## orthorhombic HoPdGa₂ in Cmcm
r2SCAN results
plasma frequency ω_p: 4.52 eV
root mean square (RMS) electron velocity on the Fermi surface: 6.24 ×10⁵ m/s
product of resistivity and mean free path: 15.7 ×10⁻¹⁶ Ω m²
ω_p,min: 4.43 eV
maximum plasma frequency: 4.66 eV
ρ_0λ along the best axis: 13.9 ×10⁻¹⁶ Ω m²

## ZrTi2Ge in Cmcm
r2SCAN results
plasma frequency ω_p: 3.13 eV
root mean square (RMS) electron velocity on the Fermi surface: 3.11 ×10⁵ m/s
product of resistivity and mean free path: 17.1 ×10⁻¹⁶ Ω m²
ω_p,min: 1.79 eV
maximum plasma frequency: 3.76 eV
ρ_0λ along the best axis: 11.8 ×10⁻¹⁶ Ω m²

## hexagonal Sc₃CoGa₃Sn₂ in P6̄2m
r2SCAN results
plasma frequency ω_p: 3.00 eV
root mean square (RMS) electron velocity on the Fermi surface: 4.40 ×10⁵ m/s
product of resistivity and mean free path: 25.5 ×10⁻¹⁶ Ω m²
ω_p,min: 2.86 eV
maximum plasma frequency: 3.08 eV
ρ_0λ along the best axis: 25.4 ×10⁻¹⁶ Ω m²

## orthorhombic Sr₂PtGa₃ in Pmm2
r2SCAN results
plasma frequency ω_p: 4.27 eV
root mean square (RMS) electron velocity on the Fermi surface: 5.77 ×10⁵ m/s
product of resistivity and mean free path: 17.0 ×10⁻¹⁶ Ω m²
ω_p,min: 3.75 eV
maximum plasma frequency: 4.69 eV
ρ_0λ along the best axis: 16.8 ×10⁻¹⁶ Ω m²

## tetragonal TaNi₉Sb₂ in P4/mmm
r2SCAN results
plasma frequency ω_p: 2.33 eV
root mean square (RMS) electron velocity on the Fermi surface: 2.55 ×10⁵ m/s
product of resistivity and mean free path: 26.4 ×10⁻¹⁶ Ω m²
ω_p,min: 1.34 eV
maximum plasma frequency: 2.69 eV
ρ_0λ along the best axis: 19.9 ×10⁻¹⁶ Ω m²

## tetragonal Eu₂AgTe₄ in P4̄m2
r²SCAN+rVV10 results
plasma frequency ω_p: 4.04 eV
root mean square (RMS) electron velocity on the Fermi surface: 4.79 ×10⁵ m/s
product of resistivity and mean free path: 24.5 ×10⁻¹⁶ Ω m²
ω_p,min: 0.71 eV
maximum plasma frequency: 4.93 eV
ρ_0λ along the best axis: 17.3 ×10⁻¹⁶ Ω m²

## Ti₂SnC MAX phase in P6₃/mmc
r2SCAN results
plasma frequency ω_p: 4.68 eV
root mean square (RMS) electron velocity on the Fermi surface: 5.51 ×10⁵ m/s
product of resistivity and mean free path: 13.1 ×10⁻¹⁶ Ω m²
ω_p,min: 3.47 eV
maximum plasma frequency: 5.18 eV
ρ_0λ along the best axis: 10.4 ×10⁻¹⁶ Ω m²

## Sr2MgAg4Zn3 in P-4m2
r2SCAN results
plasma frequency ω_p: 5.35 eV
root mean square (RMS) electron velocity on the Fermi surface: 7.43 ×10⁵ m/s
product of resistivity and mean free path: 14.0 ×10⁻¹⁶ Ω m²
ω_p,min: 5.07 eV
maximum plasma frequency: 5.49 eV
ρ_0λ along the best axis: 12.8 ×10⁻¹⁶ Ω m²

## tetragonal La₅Y₃ in P4/mmm
r2SCAN results
plasma frequency ω_p: 3.02 eV
root mean square (RMS) electron velocity on the Fermi surface: 3.56 ×10⁵ m/s
product of resistivity and mean free path: 20.7 ×10⁻¹⁶ Ω m²
ω_p,min: 1.38 eV
maximum plasma frequency: 3.57 eV
ρ_0λ along the best axis: 14.8 ×10⁻¹⁶ Ω m²

## monoclinic Y₂Mg₂Ge₃ in C2/m
r2SCAN results
plasma frequency ω_p: 2.83 eV
root mean square (RMS) electron velocity on the Fermi surface: 4.39 ×10⁵ m/s
product of resistivity and mean free path: 28.7 ×10⁻¹⁶ Ω m²
ω_p,min: 2.21 eV
maximum plasma frequency: 3.22 eV
ρ_0λ along the best axis: 22.4 ×10⁻¹⁶ Ω m²

## monoclinic Rh₄Ge₃P in Pm
r2SCAN results
plasma frequency ω_p: 3.40 eV
root mean square (RMS) electron velocity on the Fermi surface: 4.98 ×10⁵ m/s
product of resistivity and mean free path: 24.0 ×10⁻¹⁶ Ω m²
ω_p,min: 1.70 eV
maximum plasma frequency: 5.10 eV
ρ_0λ along the best axis: 11.7 ×10⁻¹⁶ Ω m²

## Y8C4O3 in C2/m
r2SCAN results
plasma frequency ω_p: 1.37 eV
root mean square (RMS) electron velocity on the Fermi surface: 2.23 ×10⁵ m/s
product of resistivity and mean free path: 77.0 ×10⁻¹⁶ Ω m²
ω_p,min: 1.29 eV
maximum plasma frequency: 1.53 eV
ρ_0λ along the best axis: 56.0 ×10⁻¹⁶ Ω m²

## monoclinic Mg₂ZrNbN₄ in P2/m
r2SCAN results
plasma frequency ω_p: 3.99 eV
root mean square (RMS) electron velocity on the Fermi surface: 5.48 ×10⁵ m/s
product of resistivity and mean free path: 17.4 ×10⁻¹⁶ Ω m²
ω_p,min: 2.96 eV
maximum plasma frequency: 4.80 eV
ρ_0λ along the best axis: 12.2 ×10⁻¹⁶ Ω m²

## TaNb2Ir3 in P4/mmm
r2SCAN results
plasma frequency ω_p: 7.30 eV
root mean square (RMS) electron velocity on the Fermi surface: 6.70 ×10⁵ m/s
product of resistivity and mean free path: 6.55 ×10⁻¹⁶ Ω m²
ω_p,min: 6.76 eV
maximum plasma frequency: 7.55 eV
ρ_0λ along the best axis: 5.89 ×10⁻¹⁶ Ω m²

## tetragonal Hf₂NbBi in P4/mmm
r2SCAN results
plasma frequency ω_p: 4.29 eV
root mean square (RMS) electron velocity on the Fermi surface: 5.17 ×10⁵ m/s
product of resistivity and mean free path: 14.5 ×10⁻¹⁶ Ω m²
ω_p,min: 3.78 eV
maximum plasma frequency: 5.16 eV
ρ_0λ along the best axis: 10.8 ×10⁻¹⁶ Ω m²

## SmCoSi2 in Cmcm
r2SCAN results
plasma frequency ω_p: 4.47 eV
root mean square (RMS) electron velocity on the Fermi surface: 5.30 ×10⁵ m/s
product of resistivity and mean free path: 13.4 ×10⁻¹⁶ Ω m²
ω_p,min: 2.64 eV
maximum plasma frequency: 5.50 eV
ρ_0λ along the best axis: 9.07 ×10⁻¹⁶ Ω m²

## Pt2Bi3Sb in P21
r²SCAN+rVV10 results
plasma frequency ω_p: 2.80 eV
root mean square (RMS) electron velocity on the Fermi surface: 5.63 ×10⁵ m/s
product of resistivity and mean free path: 38.3 ×10⁻¹⁶ Ω m²
ω_p,min: 2.72 eV
maximum plasma frequency: 2.89 eV
ρ_0λ along the best axis: 36.5 ×10⁻¹⁶ Ω m²

## monoclinic Y₂Ta₂C₃ in C2/m
r2SCAN results
plasma frequency ω_p: 3.35 eV
root mean square (RMS) electron velocity on the Fermi surface: 4.37 ×10⁵ m/s
product of resistivity and mean free path: 19.9 ×10⁻¹⁶ Ω m²
ω_p,min: 2.67 eV
maximum plasma frequency: 4.08 eV
ρ_0λ along the best axis: 13.5 ×10⁻¹⁶ Ω m²

## orthorhombic Zr₆ZnGa₅ in Immm
r2SCAN results
plasma frequency ω_p: 4.88 eV
root mean square (RMS) electron velocity on the Fermi surface: 5.14 ×10⁵ m/s
product of resistivity and mean free path: 11.3 ×10⁻¹⁶ Ω m²
ω_p,min: 3.97 eV
maximum plasma frequency: 5.37 eV
ρ_0λ along the best axis: 9.05 ×10⁻¹⁶ Ω m²

## orthorhombic SrIrSb₂ in Cmcm
r²SCAN+rVV10 results
plasma frequency ω_p: 3.52 eV
root mean square (RMS) electron velocity on the Fermi surface: 5.38 ×10⁵ m/s
product of resistivity and mean free path: 23.6 ×10⁻¹⁶ Ω m²
ω_p,min: 2.49 eV
maximum plasma frequency: 4.58 eV
ρ_0λ along the best axis: 16.2 ×10⁻¹⁶ Ω m²

## tetragonal Ca₃AgAu₂ in P4/mmm
r2SCAN results
plasma frequency ω_p: 6.12 eV
root mean square (RMS) electron velocity on the Fermi surface: 7.01 ×10⁵ m/s
product of resistivity and mean free path: 10.2 ×10⁻¹⁶ Ω m²
ω_p,min: 6.11 eV
maximum plasma frequency: 6.12 eV
ρ_0λ along the best axis: 10.1 ×10⁻¹⁶ Ω m²

## tetragonal TiCuSiP in P4/nmm
r2SCAN results
plasma frequency ω_p: 3.05 eV
root mean square (RMS) electron velocity on the Fermi surface: 4.79 ×10⁵ m/s
product of resistivity and mean free path: 26.1 ×10⁻¹⁶ Ω m²
ω_p,min: 2.19 eV
maximum plasma frequency: 3.40 eV
ρ_0λ along the best axis: 22.1 ×10⁻¹⁶ Ω m²

## hexagonal Cu₆ZnSi in P6̄m2
r2SCAN results
plasma frequency ω_p: 6.96 eV
root mean square (RMS) electron velocity on the Fermi surface: 8.73 ×10⁵ m/s
product of resistivity and mean free path: 9.37 ×10⁻¹⁶ Ω m²
ω_p,min: 6.37 eV
maximum plasma frequency: 8.00 eV
ρ_0λ along the best axis: 7.19 ×10⁻¹⁶ Ω m²

## trigonal CrTi₂Te₆ in P3̄m1
r²SCAN+rVV10 results
plasma frequency ω_p: 2.74 eV
root mean square (RMS) electron velocity on the Fermi surface: 4.32 ×10⁵ m/s
product of resistivity and mean free path: 31.0 ×10⁻¹⁶ Ω m²
ω_p,min: 1.68 eV
maximum plasma frequency: 3.14 eV
ρ_0λ along the best axis: 23.6 ×10⁻¹⁶ Ω m²

## orthorhombic Ba₃PtAu₂ in Cmmm
r2SCAN results
plasma frequency ω_p: 4.12 eV
root mean square (RMS) electron velocity on the Fermi surface: 5.92 ×10⁵ m/s
product of resistivity and mean free path: 18.4 ×10⁻¹⁶ Ω m²
ω_p,min: 3.97 eV
maximum plasma frequency: 4.35 eV
ρ_0λ along the best axis: 16.8 ×10⁻¹⁶ Ω m²

## orthorhombic YTe₂Se in Cmcm
r²SCAN+rVV10 results
plasma frequency ω_p: 6.63 eV
root mean square (RMS) electron velocity on the Fermi surface: 17.3 ×10⁵ m/s
product of resistivity and mean free path: 19.4 ×10⁻¹⁶ Ω m²
ω_p,min: 0.41 eV
maximum plasma frequency: 8.31 eV
ρ_0λ along the best axis: 12.4 ×10⁻¹⁶ Ω m²

## La3TiBi5 in P63/mcm
r²SCAN+rVV10 results
plasma frequency ω_p: 3.01 eV
root mean square (RMS) electron velocity on the Fermi surface: 5.35 ×10⁵ m/s
product of resistivity and mean free path: 35.1 ×10⁻¹⁶ Ω m²
ω_p,min: 1.90 eV
maximum plasma frequency: 4.47 eV
ρ_0λ along the best axis: 18.8 ×10⁻¹⁶ Ω m²

## hexagonal HfZr₅ in P6̄2m
r2SCAN results
plasma frequency ω_p: 3.60 eV
root mean square (RMS) electron velocity on the Fermi surface: 3.99 ×10⁵ m/s
product of resistivity and mean free path: 16.2 ×10⁻¹⁶ Ω m²
ω_p,min: 3.48 eV
maximum plasma frequency: 3.83 eV
ρ_0λ along the best axis: 12.8 ×10⁻¹⁶ Ω m²

## orthorhombic Zr₆CuZn₅ in Immm
r2SCAN results
plasma frequency ω_p: 2.85 eV
root mean square (RMS) electron velocity on the Fermi surface: 3.14 ×10⁵ m/s
product of resistivity and mean free path: 19.9 ×10⁻¹⁶ Ω m²
ω_p,min: 2.60 eV
maximum plasma frequency: 3.00 eV
ρ_0λ along the best axis: 18.2 ×10⁻¹⁶ Ω m²

## tetragonal CaPd₂In₇ in I4/mmm
r2SCAN results
plasma frequency ω_p: 5.64 eV
root mean square (RMS) electron velocity on the Fermi surface: 9.52 ×10⁵ m/s
product of resistivity and mean free path: 15.3 ×10⁻¹⁶ Ω m²
ω_p,min: 4.97 eV
maximum plasma frequency: 5.95 eV
ρ_0λ along the best axis: 13.8 ×10⁻¹⁶ Ω m²

## tetragonal ScMnGa₅ in P4/mmm
r2SCAN results
plasma frequency ω_p: 3.91 eV
root mean square (RMS) electron velocity on the Fermi surface: 5.20 ×10⁵ m/s
product of resistivity and mean free path: 18.0 ×10⁻¹⁶ Ω m²
ω_p,min: 3.81 eV
maximum plasma frequency: 4.09 eV
ρ_0λ along the best axis: 15.9 ×10⁻¹⁶ Ω m²

## tetragonal InGaS₂ in I4/mcm
r2SCAN results
plasma frequency ω_p: 0.72 eV
root mean square (RMS) electron velocity on the Fermi surface: 4.03 ×10⁵ m/s
product of resistivity and mean free path: 470 ×10⁻¹⁶ Ω m²
ω_p,min: 0.50 eV
maximum plasma frequency: 1.03 eV
ρ_0λ along the best axis: 317 ×10⁻¹⁶ Ω m²